optB88-vdW//rev-vdW-DF2 run on CoH(PF3)4* → Co(PF3)4* + H* on Cl-precovered Co/Si-terminated CoSi(100) (6.4 Cl/nm²), periodic surface cell of 1.56 square nanometres (remark: the same calculation in rev-vdW-DF2 missed its lab check on clean surfaces' barriers; the clean surface's value is doubtful) finished: energy of the transition state less that on the clean surface, both relative to the gas = 1.01 eV
r²SCAN+rVV10 run on Ge(111), with one H on each top Ge atom, band of the Mo-Cl stretch of Cl bonded to Mo (mixed with the skeletal bend at Mo bonded to Cl, Ge and two O; one mode per cell) at the reacting site after the step Ge-H* + MoO2Cl2 → Ge-MoO2Cl* + HCl, 1.2 nm² cell (remark: the product may have lower forms) finished: harmonic wavenumber = 437 cm-1, harmonic wavenumber with D in place of H = 437 cm-1